We ran r²SCAN+rVV10 on the etch step (*Ge)GeF3 → *GeF + GeF2(g) (GeF2 leaving; once the site has reacted with 2 HF) on (2×1) Ge(100) with one hydrogen atom chemisorbed on each atom of the surface dimers (A_cell = 1.28 nm²) (remark: its k-points omit Γ, so the gap may be too wide) and found that its theoretical gap of the thin slab with its surface states (before the step) is 1.48 eV and its theoretical gap of the thin slab with its surface states (at the transition state) is 1.23 eV.

We ran HSE06-D3(BJ)//r²SCAN+rVV10 on the reaction GeH2C4H9* → GeH3* + CH2C(CH3)2(g) (β-hydride elimination; the group's β H atom goes to the Ge atom that bore the alkyl) at the two atoms of one dimer (Ge-GeH2C4H9 and Ge-H) on otherwise H-covered Si(001)-2×1, with its top layer of Ge (A_cell = 2.36 nm²) (remark: its k-points omit Γ, so the gap may be too wide) and found that its theoretical gap of the thin slab with its surface states (before the step) is 2.45 eV, its highest occupied level of the slab (before the step, relative to vacuum) is -5.38 eV, its lowest unoccupied level of the slab (before the step, relative to vacuum) is -2.93 eV, its theoretical gap of the thin slab with its surface states (at the transition state) is 2.01 eV, its theoretical gap of the thin slab with its surface states (after the step, with any gaseous product gone) is 2.45 eV and its highest occupied level of the slab (after the step, with any gaseous product gone, relative to vacuum) is -5.52 eV.